Computed values

trigonal Ag3Ga2Al4 (space group P-3m1, No. 164), spin-orbit: if heavy / anisotropic Eliashberg theory in r2SCAN / superconducting transition temperature from anisotropic Eliashberg theory in r2SCAN, including any correction for spin-orbit coupling 0.7 K
trigonal ScAsS (space group P3m1, No. 156), spin-orbit: if heavy / anisotropic Eliashberg theory in r2SCAN / superconducting transition temperature from anisotropic Eliashberg theory in r2SCAN, including any correction for spin-orbit coupling 1.5 K
orthorhombic TcRuSi (space group Pnma, No. 62), spin-orbit: if heavy / anisotropic Eliashberg theory in r2SCAN / superconducting transition temperature from anisotropic Eliashberg theory in r2SCAN, including any correction for spin-orbit coupling 4.9 K
Heusler Ru2TiAl, spin-orbit: if heavy / anisotropic Eliashberg theory in r2SCAN / superconducting transition temperature from anisotropic Eliashberg theory in r2SCAN, including any correction for spin-orbit coupling 2.0 K
monoclinic Ti4VC4 (space group C2/m, No. 12), spin-orbit: if heavy / anisotropic Eliashberg theory in r2SCAN / superconducting transition temperature from anisotropic Eliashberg theory in r2SCAN, including any correction for spin-orbit coupling 0.0 K
trigonal Sc5S4Cl2 (space group P3m1, No. 156) / anisotropic Eliashberg theory in r2SCAN / superconducting transition temperature from anisotropic Eliashberg theory in r2SCAN, including any correction for spin-orbit coupling 7.3 K
C40 VSi2, spin-orbit: if heavy / anisotropic Eliashberg theory in r2SCAN / superconducting transition temperature from anisotropic Eliashberg theory in r2SCAN, including any correction for spin-orbit coupling 0.8 K
tetragonal ordered YSe0.75S0.25 (space group I4/mmm, No. 139), spin-orbit: if heavy / anisotropic Eliashberg theory in r2SCAN / superconducting transition temperature from anisotropic Eliashberg theory in r2SCAN, including any correction for spin-orbit coupling 7.1 K
monoclinic Ti2Nb4O (space group C2/m, No. 12), spin-orbit: if heavy / anisotropic Eliashberg theory in r2SCAN / superconducting transition temperature from anisotropic Eliashberg theory in r2SCAN, including any correction for spin-orbit coupling 11.1 K
hexagonal InMoSe2 (space group P63/mmc, No. 194), spin-orbit: if heavy / anisotropic Eliashberg theory in r2SCAN / superconducting transition temperature from anisotropic Eliashberg theory in r2SCAN, including any correction for spin-orbit coupling 7.6 K
GeP3 (space group R-3m), spin-orbit: if heavy / anisotropic Eliashberg theory in r2SCAN / superconducting transition temperature from anisotropic Eliashberg theory in r2SCAN, including any correction for spin-orbit coupling 0.3 K
Y2ZrBeB5 (space group P-6m2), spin-orbit: if heavy / anisotropic Eliashberg theory in r2SCAN / superconducting transition temperature from anisotropic Eliashberg theory in r2SCAN, including any correction for spin-orbit coupling 4.4 K
rhombohedral Zr5C4N (space group R-3m, No. 166) / anisotropic Eliashberg theory in r2SCAN / superconducting transition temperature from anisotropic Eliashberg theory in r2SCAN, including any correction for spin-orbit coupling 0.4 K
tetragonal ScZrNb4Cu3 (space group P4/nmm, No. 129), spin-orbit: if heavy / anisotropic Eliashberg theory in r2SCAN / superconducting transition temperature from anisotropic Eliashberg theory in r2SCAN, including any correction for spin-orbit coupling 14.0 K
YMg5Zr4 (space group Cmmm), spin-orbit: if heavy / anisotropic Eliashberg theory in r2SCAN / superconducting transition temperature from anisotropic Eliashberg theory in r2SCAN, including any correction for spin-orbit coupling 1.9 K
rhombohedral MgScS2 (space group R-3m, No. 166), spin-orbit: if heavy / anisotropic Eliashberg theory in r2SCAN / superconducting transition temperature from anisotropic Eliashberg theory in r2SCAN, including any correction for spin-orbit coupling 0.2 K